Simulation summary

At the r²SCAN+D3(BJ)-ATM level, Ba2LaRuS2O4 [I4/mmm] (remark: not the ground state; doubtful: it includes the strain energy of another functional's geometry) shows an excess enthalpy over a mechanical mixture of Fm-3m Ba2LaRuO6 and Fm-3m Ba2LaRuS6 of 121.2 meV/atom.